DFT results

| formula | symmetry | functional | result | lab value |
|---|---|---|---|---|
| GeS$_{2}$ | I$\bar{4}$2d, tetragonal | r²SCAN | thermal expansion at 300 K (a) 16.7 ppm/K; thermal expansion at 300 K (b) 16.7 ppm/K; thermal expansion at 300 K (c) 1.0 ppm/K | GeS2 (amorphous): linear thermal expansion coefficient = 12 10⁻⁶/K, linear thermal expansion coefficient = 14 10⁻⁶/K (293 K) |
| CuMgRhF$_{6}$ | P4$_{2}$nm, tetragonal | r²SCAN | highest phonon frequency 534 cm-1; mean phonon frequency 271 cm-1; Debye temperature of the mean phonon frequency 519 K; widest phonon gap 0 cm-1; zero point energy 50.3 meV/atom; isochoric specific heat at 298 K 0.627 J/(g K) | - |
| LuCuIn | P$\bar{6}$2m, hexagonal | r²SCAN | superconducting temperature at other mu star (0.10) 0.00 K; superconducting temperature at other mu star (0.16) 0.00 K | - |
| CaYAlO$_{4}$ | I4mm, tetragonal | HSE06 | electronic permittivity 3.66; refractive index 1.91; birefringence 0.027; reflectance below the gap 0.098; electronic polarisability 8.77 Å³ per formula unit | CaYAlO4 (I4/mmm): refractive index = 1.929 (at 589 nm, greatest principal value) |